Calculated properties

compound; symmetry; method; result
C6H8O4Zn; No. 13; r2SCAN+rVV10; "number of electrons in occupied 3d states per Zn atom 9.9; occupied Zn 3d band center relative to the valence band maximum -3.78 eV; number of electrons in occupied 1s states per H atom 0.7; occupied H 1s band center relative to the valence band maximum -4.00 eV; number of electrons in occupied 2p states per C atom 2.7; occupied C 2p band center relative to the valence band maximum -4.11 eV"
Ca4 In1 O5; No. 87; r2SCAN; "plasma frequency 2.22 eV; √⟨v_F²⟩ 5.53 ×10⁵ m/s; ρλ 55.5 ×10⁻¹⁶ Ω m²; lowest free-carrier plasma energy 0.62 eV; Drude plasma energy (maximum over directions) 3.75 eV; resistivity × MFP along the best axis 19.4 ×10⁻¹⁶ Ω m²"